Computed values

Compound, System, Method, Remark, Result
C dangling bond with three Si back bonds near the interface of SiO₂ on 4H-SiC{0001} polar faces, "0.8 Å into the 4H-SiC from interface 2, the C face, (000-1), of 4H-SiC against SiO2, total charge +1, reaction: among the atoms of C-H + H on an anion, a step that breaks C-H and C-H and forms H-H", HISS + transition-state theory with a kT/h prefactor, one path at one site in one model; a more direct path may be much lower; a higher saddle may be missing; the same calculation in HSE06 missed its lab check, "log₁₀ of the forward reaction rate (s⁻¹) including zero-point energy at 125 °C -25.1; log₁₀ of the forward reaction rate (s⁻¹) including zero-point energy at 400 °C -9.3; log10 k_−1 (k_−1 in s⁻¹, reverse step, ZPE-corrected) at 125 °C 0.6; log10 k_−1 (k_−1 in s⁻¹, reverse step, ZPE-corrected) at 400 °C 5.9"
host O atom near the interface of a-SiO₂ on a-InGaZnO₄ (model 2), "3.2 Å into the amorphous InGaZnO4 from interface 1, total charge +1, reaction: O-H → H on another O, sought towards the channel's middle", r2SCAN + transition-state theory with a kT/h prefactor, one path at one site in one model; not checked against measurements, "log₁₀ of the forward reaction rate (s⁻¹) including zero-point energy at 125 °C 10.2; log₁₀ of the forward reaction rate (s⁻¹) including zero-point energy at 400 °C 11.5; log10 k_−1 (k_−1 in s⁻¹, reverse step, ZPE-corrected) at 125 °C 1.5; log10 k_−1 (k_−1 in s⁻¹, reverse step, ZPE-corrected) at 400 °C 6.4"
Ga dangling bond with two As and one O back-bond near the Al₂O₃/Ga-terminated GaAs(001) interface, "0.8 Å into the GaAs from interface 1, the upper cation-terminated (001) face of GaAs against Al2O3, total charge 0, reaction: Ga• + H2 → Ga-H + H", r2SCAN + transition-state theory with a kT/h prefactor, "one path at one site in one model; the released atom ends up bonded, not free; the H2 is bound to the site; not checked against measurements", "log₁₀ of the forward reaction rate (s⁻¹) including zero-point energy at 125 °C 6.2; log₁₀ of the forward reaction rate (s⁻¹) including zero-point energy at 400 °C 9.2; log10 k_−1 (k_−1 in s⁻¹, reverse step, ZPE-corrected) at 125 °C 3.7; log10 k_−1 (k_−1 in s⁻¹, reverse step, ZPE-corrected) at 400 °C 7.7"
N-vacancy defect near the interface between Si₂N₂O and Si(001), "1.4 Å into the amorphous Si2N2O from interface 1, total charge +2, reaction: H in the N vacancy → the vacancy + H on a nearby anion", HISS + transition-state theory with a kT/h prefactor, one path at one site in one model; not checked against measurements, log₁₀ of the forward reaction rate (s⁻¹) including zero-point energy at 125 °C -8.5; log₁₀ of the forward reaction rate (s⁻¹) including zero-point energy at 400 °C 0.5
regular network O atom close to the interface of amorphous Al₂O₃ on amorphous InGa₃Zn₂O₈, "0.8 Å into the amorphous InGa3Zn2O8 from interface 2, total charge +1, reaction: O-H → H on another O, sought towards the channel's middle", r2SCAN + transition-state theory with a kT/h prefactor, one path at one site in one model; an end point may not be fully relaxed; a higher saddle may be missing; the path dips below its start; the reactants have a lower arrangement; not checked against measurements, log₁₀ of the forward reaction rate (s⁻¹) including zero-point energy at 125 °C 10.3; log₁₀ of the forward reaction rate (s⁻¹) including zero-point energy at 400 °C 11.6
near-interfacial In DB backed by one O and two As in the HfO₂/InAs(001) heterostructure (In-terminated substrate), "0.3 Å into the InAs from interface 1, the upper cation-terminated (001) face of InAs against HfO2, total charge 0, reaction: In• + H2 → In-H + H", r2SCAN + transition-state theory with a kT/h prefactor, "one path at one site in one model; the released atom ends up bonded, not free; an end point may not be fully relaxed; not checked against measurements", log₁₀ of the forward reaction rate (s⁻¹) including zero-point energy at 125 °C -2.0; log₁₀ of the forward reaction rate (s⁻¹) including zero-point energy at 400 °C 4.3
"dangling bond on a silicon atom with two Si and one O nearest neighbors, in the vicinity of the interface of the Si(001)/SiO₂/HfO₂ stack", "0.6 Å into the Si from interface 1, the upper (001) face of Si against SiO2, total charge 0, reaction: Si-Cl + H2O → Si-OH + HCl", HISS + transition-state theory with a kT/h prefactor, one path at one site in one model; the bonds that change differ from those named; not checked against measurements, "log₁₀ of the forward reaction rate (s⁻¹) including zero-point energy at 125 °C 8.8; log₁₀ of the forward reaction rate (s⁻¹) including zero-point energy at 400 °C 10.7; log10 k_−1 (k_−1 in s⁻¹, reverse step, ZPE-corrected) at 125 °C -27.5; log10 k_−1 (k_−1 in s⁻¹, reverse step, ZPE-corrected) at 400 °C -10.7"
O vacancy near the amorphous HfO₂/amorphous In₃GaZn₂O₈ interface, "0.1 Å into the amorphous HfO2 from interface 1, total charge +1, reaction: H in the O vacancy → the vacancy + H on a nearby anion", r2SCAN + transition-state theory with a kT/h prefactor, one path at one site in one model; not checked against measurements, log₁₀ of the forward reaction rate (s⁻¹) including zero-point energy at 125 °C -4.0; log₁₀ of the forward reaction rate (s⁻¹) including zero-point energy at 400 °C 3.2
near-interface O vacancy in a-SiO₂/β-Ga₂O₃(2̄01), "1.0 Å into the β-Ga2O3 from interface 1, total charge 0, reaction: the O vacancy + H2 → 2 H on its cations", HISS + transition-state theory with a kT/h prefactor, one path at one site in one model; not checked against measurements, "log₁₀ of the forward reaction rate (s⁻¹) including zero-point energy at 125 °C -11.5; log₁₀ of the forward reaction rate (s⁻¹) including zero-point energy at 400 °C -1.3; log10 k_−1 (k_−1 in s⁻¹, reverse step, ZPE-corrected) at 125 °C -16.1; log10 k_−1 (k_−1 in s⁻¹, reverse step, ZPE-corrected) at 400 °C -4.0"
O vacancy near the amorphous Al₂O₃/amorphous In₃GaZn₂O₈ interface, "1.7 Å into the amorphous In3GaZn2O8 from interface 2, total charge +2, reaction: H in the O vacancy + H on a nearby anion → the vacancy + H2", r2SCAN + transition-state theory with a kT/h prefactor, one path at one site in one model; may include a change elsewhere in the stack; not checked against measurements, log₁₀ of the forward reaction rate (s⁻¹) including zero-point energy at 125 °C -2.7; log₁₀ of the forward reaction rate (s⁻¹) including zero-point energy at 400 °C 3.9
"near-interface trivalent germanium (two Ge back bonds, one O back bond), Al₂O₃ on Ge(001)", "0.9 Å into the Ge from interface 1, the upper (001) face of Ge against Al2O3, total charge 0, reaction: Ge• + H2 → Ge-H + H", RPBE + transition-state theory with a kT/h prefactor, "one path at one site in one model; the released atom ends up bonded, not free; not checked against measurements", log₁₀ of the forward reaction rate (s⁻¹) including zero-point energy at 125 °C 5.9; log₁₀ of the forward reaction rate (s⁻¹) including zero-point energy at 400 °C 9.0
"dangling bond on an As atom bonded to one Al, one Ga and one In, near the interface of Al₂O₃ with As-terminated In₀.₅Ga₀.₅As(001)", "1.1 Å into the In0.5Ga0.5As from interface 1, the upper As-terminated (001) face of In0.5Ga0.5As against Al2O3, total charge +1, reaction: As-H + H in a bond of the channel → bare As + H2", HSE06 + transition-state theory with a kT/h prefactor, one path at one site in one model; the bonds that change differ from those named; not checked against measurements, "log₁₀ of the forward reaction rate (s⁻¹) including zero-point energy at 125 °C -3.4; log₁₀ of the forward reaction rate (s⁻¹) including zero-point energy at 400 °C 3.5; log10 k_−1 (k_−1 in s⁻¹, reverse step, ZPE-corrected) at 125 °C 0.1; log10 k_−1 (k_−1 in s⁻¹, reverse step, ZPE-corrected) at 400 °C 5.5"
a Ga dangling bond (backed by three N) near the interface of Al2SiO5 on GaN(0001), "0.9 Å into the GaN from interface 1, the Ga face, (0001), of GaN against Al2SiO5, total charge 0, reaction: Ga• + H2 → Ga-H + H", r2SCAN + transition-state theory with a kT/h prefactor, "one path at one site in one model; the released atom ends up bonded, not free; not checked against measurements", log₁₀ of the forward reaction rate (s⁻¹) including zero-point energy at 125 °C 7.2; log₁₀ of the forward reaction rate (s⁻¹) including zero-point energy at 400 °C 9.8
an O vacancy near the interface of amorphous Al2O3 on amorphous InGaZn4O7, "2.1 Å into the amorphous Al2O3 from interface 2, total charge +2, reaction: H in the O vacancy + H on a nearby anion → the vacancy + H2", HISS + transition-state theory with a kT/h prefactor, one path at one site in one model; not checked against measurements, log₁₀ of the forward reaction rate (s⁻¹) including zero-point energy at 125 °C -2.9; log₁₀ of the forward reaction rate (s⁻¹) including zero-point energy at 400 °C 3.8
a regular O atom near the interface of amorphous HfO2 on amorphous InGa3Zn2O8, "4.0 Å into the amorphous InGa3Zn2O8 from interface 2, total charge +1, reaction: O-H → H on another O, sought towards the channel's middle", r2SCAN + transition-state theory with a kT/h prefactor, one path at one site in one model; may include a change elsewhere in the stack; not checked against measurements, log₁₀ of the forward reaction rate (s⁻¹) including zero-point energy at 125 °C -0.3; log₁₀ of the forward reaction rate (s⁻¹) including zero-point energy at 400 °C 5.3
an O vacancy near the interface of orthorhombic Hf0.5Zr0.5O2(100) on amorphous SiO2, "0.3 Å into the orthorhombic Hf0.5Zr0.5O2 from interface 1, total charge 0, reaction: the O vacancy + H2 → 2 H on its cations", r2SCAN+rVV10 + transition-state theory with a kT/h prefactor, one path at one site in one model; the bonds that change differ from those named; the reactants have a lower arrangement; not checked against measurements, log₁₀ of the forward reaction rate (s⁻¹) including zero-point energy at 125 °C 2.1; log₁₀ of the forward reaction rate (s⁻¹) including zero-point energy at 400 °C 6.8